Computed values

At the GGA-PBEsol level, a neutral He interstitial in AuInSn (F-43m) (24-atom cell, from the pure elements) shows a formation enthalpy of 0.47 eV.
According to GGA-PBEsol, the Al_Sc× defect in orthorhombic ScZnGaAl (Pmmm, #47) (supercell size: 32 atoms, reference: pure elements) has a formation enthalpy of 2.72 eV.
According to r2SCAN+D4, a neutral Sb vacancy (site 1 of 3) in In7GaAs5Sb3 (R3m) (48-atom cell, from the pure elements) (remark: doubtful: it includes the strain energy of another functional's geometry) has a formation enthalpy of 2.11 eV.
At the r2SCAN meta-GGA level, the V_Ni× defect in trigonal NiSe (P-3m1, #164) (in the nickel-rich limit, using a cell of 36 atoms) (remark: doubtful: it includes the strain energy of another functional's geometry) shows a formation enthalpy of 0.99 eV.